Computed values

Q: What does DFT-PBE give for Dy2PdPt3In2 in R3m, #160?
A: The volume per atom is 19.7 Å³/atom.

Q: What does DFT-r2SCAN give for NaAg2RhF6 in Fm-3m, #225?
A: The volume per atom is 13.6 Å³/atom.

Task: estimate the DFT-r2SCAN result for BaPdIn2 in Cmcm.
Answer: volume per atom 27.3 Å³/atom

Task: estimate the DFT-r2SCAN result for Hf2Zr3Si5 in Cmcm, #63.
Answer: volume per atom 17.3 Å³/atom